DFT results

r²SCAN on r²SCAN+rVV10 geometries predicts that a Ni atom (in C3NiO3; bonded to 3 C, and to Si and 2 Ni of the surface) of reacted Ni(CO)4 (split into C3NiO3 (on Ni and Si) and CO (on Ni)) on bare NiSi(010), in the setting Pnma, whose b is the shortest axis (coverage 0.89 per nm²) (remark: the thin slab distorts; the surface is metastable, as it has a lower form; other products may be lower) has a Bader charge of Ni (ground state) of 0.23 e, a Bader charge of Ni (with the core hole, counting its charge) of 0.37 e and an adsorbate's gain of Bader electrons with the core hole (which overstates the charge transfer) of 0.76. LC-ωPBE-D3(BJ)/SMD//B3LYP-D4 predicts that attack of HF2⁻ in water that cleaves the Si–N bond at the Si(NH2)-NH corner of a Si4(NH)6 cage (a model of silicon nitride with the other corners H-capped) (associative attack at 1 molar etchant, with 3 more water molecules included explicitly) (remark: this method missed its lab check) has a Gibbs energy of the reactant complex relative to the separated reactants (25 °C) of 14.8 kJ/mol, a Gibbs energy of the first transition state relative to the separated reactants (Si-F forms, 25 °C) of 37.3 kJ/mol, a Gibbs energy of the first intermediate relative to the separated reactants (adduct, 25 °C) of -11.5 kJ/mol, a Gibbs energy of the second intermediate relative to the separated reactants (adduct, 25 °C) of -10.8 kJ/mol and a Gibbs energy of the product complex relative to the separated reactants (25 °C) of -79.6 kJ/mol. LDA gives Nd-substituted polar orthorhombic HfO2 with Nd on 18.8% of cation sites and 4.69% of the O sites vacant to compensate it (fully relaxed (zero stress), one Hf26Nd6O61 SQS realization, single ferroelectric domain, Voigt axes 1 ∥ long lattice vector and 3 ∥ P counted from fluorite) (remark: not checked against measurements; the polar phase is strongly distorted) an elastic constant C11 of 372 GPa, an elastic constant C22 of 374 GPa, an elastic constant C33 of 371 GPa, an elastic constant C23 of 144 GPa, an elastic constant C13 of 133 GPa and an elastic constant C12 of 147 GPa. r²SCAN+rVV10 predicts that a slab model of the monoclinic HfO2 (-101) surface (P21/c, free-standing, 8 cation layers) (after adsorption of 2 H2O per 35 Å² on each of the two surfaces) (remark: not checked against measurements) has an effective coordination number in cation layer 1 (counted from the surface, mean of both faces) of 6.2, an effective coordination number in cation layer 2 (counted from the surface, mean of both faces) of 6.8, an effective coordination number in cation layer 3 (counted from the surface, mean of both faces) of 6.7 and an effective coordination number in cation layer 4 (counted from the surface, mean of both faces) of 6.8. ωB97M-V/SMD//B3LYP-D4 with no outer waters predicts that the aqueous conversion of [Ni(C2H7NO)2(H2O)2]²⁺ (octahedral, triplet, ligand bound by 2 alcohol OH and 2 amine N, protonated at coordinated alcohol O ×2) to [Ni(C2H7NO)2(H2O)3]²⁺ (octahedral, triplet, ligand bound by 1 alcohol OH and 2 amine N, protonated at alcohol O and coordinated alcohol O) (balanced by liquid water; ligand, in any protonation state: ethanolamine) (remark: not checked against measurements) has a standard Gibbs energy change at 25 °C of 16.6 kJ/mol. B2GP-PLYP-D3(BJ)//ωB97X-D3(BJ) gives gaseous W(NH2)3 (name: triamidotungsten) (remark: not checked against measurements; spin-contaminated) a vertical electron affinity of 0.19 eV, an adiabatic electron affinity of 0.24 eV and an anion vertical detachment energy of 0.22 eV. optB88-vdW//rev-vdW-DF2 predicts that the reaction CH3C(CH2)(O)C(CH)CH2* + O* → CH3C(CH)(O)C(CH)CH2* + OH* on Ru(10-11) (remark: the same calculation in rev-vdW-DF2 missed its lab check) has an activation barrier from the separately adsorbed reactants of 1.57 eV. LAK on r²SCAN geometries predicts that an O vacancy holding two H (charge +1; as one H on metal and a hydroxyl; the missing O was bonded to 1 In, 1 Ga and 1 Zn; nearest metals Ga at 1.7 Å, Zn at 2.0 Å, Zn at 2.9 Å, In at 3.0 Å and In at 3.6 Å) in low-density amorphous InGaZnO4 (5.24 g/cm³) (remark: not checked against measurements; a learned potential made the glass) has a standard deviation of the whole ESR pattern from In, Ga and H hyperfine splittings of 520.5 mT, a standard deviation of the whole ESR pattern from In, Ga and H hyperfine splittings (without the nucleus that adds most) of 40.3 mT and a participation ratio of the spin (as a share of a cell of about 170 atoms) of 0.036.